Sn2P2Se6 (space group P21/c), Br on Se's site, site 4e at 0.1 0.19 0.94 / r²SCAN+rVV10 with HSE06 band edges / (-/+) thermodynamic transition level above the valence band edge: 0.97 eV / (-/+) thermodynamic transition level below the conduction band edge: 0.74 eV
Ba$_{4}$Bi$_{2}$O (space group No. 107), La-on-Ba substitution, at (0, 0.5, 0.16) on the 4b Wyckoff position / HSE06 / (0/+) thermodynamic transition level above the valence band edge: 1.07 eV / (0/+) thermodynamic transition level below the conduction band edge: 0.00 eV
Te$_{4}$O$_{9}$ (space group No. 148), C-on-O substitution, 18f site at (0.03, 0.77, 0.55) / HSE06 / (0/+) thermodynamic transition level above the valence band edge: 2.61 eV / (0/+) thermodynamic transition level below the conduction band edge: 0.96 eV
GaN, Al-on-Ga substitution next to a C-on-Ga substitution / HSE06 (remark: at or just beyond a band edge in HSE06) / (0/+) thermodynamic transition level above the valence band edge: 3.19 eV / (0/+) thermodynamic transition level below the conduction band edge: 0.01 eV
Ga$_{2}$Te$_{5}$ (space group No. 9), Te vacancy, on the 4a site, fractional coordinates 0.0, 0.24, 0.73 / DD-RSH-CAM (remark: further charges may be stable) / (0/2+) thermodynamic transition level above the valence band edge: 0.07 eV / (0/2+) thermodynamic transition level below the conduction band edge: 1.21 eV
InPS$_{4}$ (space group No. 82), S vacancy / DD-RSH-CAM (remark: further charges may be stable) / (0/2+) thermodynamic transition level above the valence band edge: 1.26 eV / (0/2+) thermodynamic transition level below the conduction band edge: 2.91 eV / (-/0) thermodynamic transition level above the valence band edge: 2.91 eV / (-/0) thermodynamic transition level below the conduction band edge: 1.26 eV / (2-/-) thermodynamic transition level above the valence band edge: 3.01 eV / (2-/-) thermodynamic transition level below the conduction band edge: 1.17 eV
argutite (GeO$_{2}$), N-on-O substitution next to a Si-on-Ge substitution / r2SCAN (remark: N_O–Si_Ge(+4) has rearranged away from the named sites) / (0/4+) thermodynamic transition level above the valence band edge: -0.23 eV
Ba$_{2}$CaAl$_{2}$As$_{4}$ (space group No. 12), interstitial H / r²SCAN+rVV10 with HSE06 band edges / (-/+) thermodynamic transition level above the valence band edge: 0.58 eV / (-/+) thermodynamic transition level below the conduction band edge: 0.26 eV
Be2C (space group Fm-3m), C vacancy / HSE06 (remark: further charges may be stable) / (+/2+) thermodynamic transition level above the valence band edge: 1.56 eV / (+/2+) thermodynamic transition level below the conduction band edge: 0.36 eV
CuHg$_{2}$AlSe$_{4}$ (space group No. 82), Hg vacancy, 2c site (0, 0.5, 0.25) / r²SCAN+rVV10 with HSE06 band edges / (-/0) thermodynamic transition level above the valence band edge: 0.02 eV / (-/0) thermodynamic transition level below the conduction band edge: 0.85 eV / (2-/-) thermodynamic transition level above the valence band edge: 0.09 eV / (2-/-) thermodynamic transition level below the conduction band edge: 0.78 eV
ZnPt$_{3}$O$_{6}$ (space group No. 65), interstitial H / r²SCAN with HSE06 band edges / (0/+) thermodynamic transition level above the valence band edge: 1.19 eV / (0/+) thermodynamic transition level below the conduction band edge: 0.04 eV
cubic Mg$_{2}$Sn, interstitial Li / HSE06 / (0/+) thermodynamic transition level above the valence band edge: 0.20 eV / (0/+) thermodynamic transition level below the conduction band edge: 0.00 eV
4H-SiC, Li-on-Si substitution, on the 2a site, fractional coordinates 0, 0, 0 / HSE06 / (3-/2-) thermodynamic transition level above the valence band edge: 2.06 eV / (3-/2-) thermodynamic transition level below the conduction band edge: 1.08 eV
delafossite CuAlO2 (space group R-3m), O vacancy / r²SCAN with HSE06 band edges (remark: further charges may be stable) / (+/2+) thermodynamic transition level above the valence band edge: 0.50 eV / (+/2+) thermodynamic transition level below the conduction band edge: 2.98 eV / (0/+) thermodynamic transition level above the valence band edge: 1.10 eV / (0/+) thermodynamic transition level below the conduction band edge: 2.38 eV
AgCuIn$_{2}$S$_{4}$ (space group No. 121), Mg-on-Cu substitution / HSE06 (remark: further charges may be stable) / (0/+) thermodynamic transition level above the valence band edge: 1.07 eV / (0/+) thermodynamic transition level below the conduction band edge: 0.01 eV
Mg2NbN3 (space group C2/c), C on N's site, site 8f at 0.16 0.43 0.07 / HSE06 / (0/+) thermodynamic transition level above the valence band edge: 0.20 eV / (0/+) thermodynamic transition level below the conduction band edge: 2.11 eV / (-/0) thermodynamic transition level above the valence band edge: 0.45 eV / (-/0) thermodynamic transition level below the conduction band edge: 1.85 eV
BaZnSnS$_{4}$ (space group No. 43), Sn vacancy, at (0.07, 0.38, 0.29) on the 16b Wyckoff position / r²SCAN+rVV10 with HSE06 band edges (remark: further charges may be stable) / (4-/3-) thermodynamic transition level above the valence band edge: 3.02 eV / (4-/3-) thermodynamic transition level below the conduction band edge: 0.40 eV
Cs$_{2}$Te$_{2}$ (space group No. 55), Br-on-Te substitution / r²SCAN+rVV10 with HSE06 band edges / (0/+) thermodynamic transition level above the valence band edge: 0.50 eV / (0/+) thermodynamic transition level below the conduction band edge: 1.33 eV / (-/0) thermodynamic transition level above the valence band edge: 0.81 eV / (-/0) thermodynamic transition level below the conduction band edge: 1.02 eV
rutile TiO$_{2}$ (space group No. 136), Mg-on-Ti substitution / HSE06 (remark: further charges may be stable) / (2-/0) thermodynamic transition level above the valence band edge: 0.44 eV / (2-/0) thermodynamic transition level below the conduction band edge: 2.96 eV
ordered Sb$_{2}$Se$_{0.75}$S$_{2.25}$ (space group No. 2), interstitial H / r²SCAN+rVV10 with HSE06 band edges / (-/+) thermodynamic transition level above the valence band edge: 1.10 eV / (-/+) thermodynamic transition level below the conduction band edge: 0.58 eV
Ca$_{6}$HfO$_{8}$ (space group No. 225), N-on-O substitution, Wyckoff position 24e at (0.22, 0, 0) / HSE06 / (-/0) thermodynamic transition level above the valence band edge: 2.42 eV / (-/0) thermodynamic transition level below the conduction band edge: 3.43 eV
AgCoO$_{2}$ (space group No. 194), native Ag interstitial / HSE06 (remark: further charges may be stable) / (0/+) thermodynamic transition level above the valence band edge: 1.58 eV / (0/+) thermodynamic transition level below the conduction band edge: 1.18 eV
ordered Mg$_{0.25}$Zn$_{0.75}$S (space group No. 121), native S interstitial / r²SCAN with HSE06 band edges / (+/2+) thermodynamic transition level above the valence band edge: 0.27 eV / (+/2+) thermodynamic transition level below the conduction band edge: 3.35 eV / (0/+) thermodynamic transition level above the valence band edge: 0.55 eV / (0/+) thermodynamic transition level below the conduction band edge: 3.07 eV / (2-/0) thermodynamic transition level above the valence band edge: 3.36 eV / (2-/0) thermodynamic transition level below the conduction band edge: 0.25 eV
C-type Sc$_{2}$O$_{3}$, F-on-O substitution next to a N-on-O substitution / HSE06 / (-/0) thermodynamic transition level above the valence band edge: 5.57 eV / (-/0) thermodynamic transition level below the conduction band edge: 0.13 eV / (2-/-) thermodynamic transition level above the valence band edge: 5.64 eV / (2-/-) thermodynamic transition level below the conduction band edge: 0.06 eV